DFT results

Ti2N (dititanium nitride) in P-3m1
functional: DFT (PBEsol)
DOS near EF (about ±0.4 eV): 0.816 states/eV per atom

PtNi3 in P63/mmc
functional: WC
DOS near EF (about ±0.4 eV): 1.645 states/eV per atom
spin polarisation in the vicinity of the Fermi level: -57.86 %
highest spin moment of any atom: 0.713 Bohr magnetons

WZrGe in Pnma
functional: DFT (r2SCAN)
DOS near EF (about ±0.4 eV): 0.389 states/eV per atom

V2TiSe6, neutral antisite Ti on the vanadium sublattice (Ti_V) in a sheet, 27-site supercell
functional: DFT (LDA)
DOS near EF (about ±0.4 eV): 0.563 states/eV per atom
spin polarisation in the vicinity of the Fermi level: 14.23 %
highest spin moment of any atom: 0.793 Bohr magnetons

In6ZrMg in P4/mmm, substitutional Cu on the Mg site (Cu_Mg), 1 of 4 replaced
functional: DFT (LDA)
DOS near EF (about ±0.4 eV): 0.478 states/eV per atom

CuY2Mg3 in R-3m, neutral antisite Mg on the Cu sublattice (Mg_Cu), 24-site supercell
functional: SOGGA11
DOS near EF (about ±0.4 eV): 0.992 states/eV per atom

Sn2La5O12 in C2/m, neutral Sn vacancy defect (Vac_Sn), 38-site supercell
functional: DFT (r2SCAN)
DOS near EF (about ±0.4 eV): 0.854 states/eV per atom

Hf2Se3Te in P3m1, substitutional Sb on the Te site (Sb_Te) (site 1 of 2), 1 of 8 replaced
functional: HSE06+D3(BJ)
DOS near EF (about ±0.4 eV): 0.099 states/eV per atom

Ti2CN in P3m1, substitutional Mo on the Ti site (Mo_Ti) (site 1 of 6), 1 of 24 replaced
functional: DFT (r2SCAN)
DOS near EF (about ±0.4 eV): 0.331 states/eV per atom

AlPdMg5 in P4/mmm, neutral Al vacancy defect (Vac_Al), 56-site supercell
functional: DFT (PBEsol)
DOS near EF (about ±0.4 eV): 0.368 states/eV per atom

Sr2Pt3ZnGe4 in P-4m2, Co substituting for Pt (4-fold site), 6.67% Co
functional: DFT (PBEsol)
DOS near EF (about ±0.4 eV): 0.441 states/eV per atom

MoW6Nb in P4/mmm, neutral antisite Mo on the W sublattice (Mo_W) (site 3 of 3), 32-site supercell
functional: DFT (PBEsol)
DOS near EF (about ±0.4 eV): 0.441 states/eV per atom